compound, theory, remark, result
W on InGaP2(001), r2SCAN with HSE06 band edges, this method failed a lab check: a barrier's change between two contacts on one III–V crystal; this method failed a lab check: a barrier's change between two nitrides or other such compounds on Si or Ge, ΦBn 0.84 eV; ΦBp 0.89 eV
ZrAs/GaN(000-1) stack, r2SCAN with HSE06 band edges, this method failed its lab check, ΦBn -0.04 eV; ΦBp 3.19 eV
YB12 on ZnO(0001), r2SCAN, -, interfacial energy -3.08 J/m²
P63mc InN(10-10) on P21/c SrNb2O6(101), r2SCAN+rVV10, -, work of separation (WoS) 1.65 J/m²; shortest interatomic distance across the interface 2.06 Å; interface dipole (ID) -0.23 eV
film of a-Ta0.9Ga0.1O2.4 on 4H-SiC, r2SCAN with hybrid band edges, a learned potential made the glass; this method failed a lab check: barrier for electrons, conduction band discontinuity ΔEc (positive if higher in Ta0.9Ga0.1O2.4) 0.277 eV
Al0.625Ga0.375N/Al0.125Ga0.875N on AlN(0001), HSE06 + SOC, this method failed a lab check: barrier for holes, valence band discontinuity ΔEv (positive if higher in Al0.625Ga0.375N) -0.488 eV
F-43m BAs(110) on P21/m V2O5(001), r2SCAN+rVV10, -, work of separation (WoS) 0.94 J/m²; shortest interatomic distance across the interface 1.39 Å; interface dipole (ID) -2.09 eV
NbNi3 on AlGaN2(0001), r2SCAN, -, interfacial energy 2.09 J/m²
tetragonal Zn3P2(001) with a tetragonal Si3Ge(110) [diamond structure (100)] overlayer, r2SCAN+rVV10, -, work of separation (WoS) 1.51 J/m²; shortest interatomic distance across the interface 2.21 Å; interface dipole (ID) 0.06 eV
film of Bi(0001) on SiC(10−10) (4H type), r2SCAN+rVV10, -, equilibrium interfacial distance d0 1.72 Å
tetragonal ZnAl2Te4(100) with a cubic CoAl(100) overlayer, r2SCAN+rVV10, -, shortest interatomic distance across the interface 2.31 Å; interface dipole (ID) -1.40 eV
Hf(0001) on ThO2(110) (fluorite structure), r2SCAN+rVV10, this method failed a lab check: a work of adhesion's change between two substrates, "interfacial cleavage energy 1.61 J/m²; min(W_sep, 2γ_metal) 1.61 J/m²; contact angle 105 deg"
cubic Ar(100) grown on rhombohedral Ga2O3(01-12), r2SCAN+rVV10 with HSE06 band edges, -, valence band discontinuity ΔEv (positive if higher in Ar) -3.09 eV; conduction band discontinuity ΔEc (positive if higher in Ar) 2.68 eV
Pbam Ca2SnO4(101) on Pm-3m LaAlO3(110), r2SCAN+rVV10 with HSE06 band edges, -, valence band discontinuity ΔEv (positive if higher in Ca2SnO4) -0.22 eV; conduction band discontinuity ΔEc (positive if higher in Ca2SnO4) -0.61 eV
Ti2Ga/6H-SiC(000-1) stack, r2SCAN with HSE06 band edges, this method failed its lab check, ΦBn 0.39 eV; ΦBp 2.52 eV
tetragonal AgAuF4(101) with a hexagonal Re(10-11) overlayer, r2SCAN+rVV10, this method failed a lab check: work of separation, work of separation (WoS) 3.34 J/m²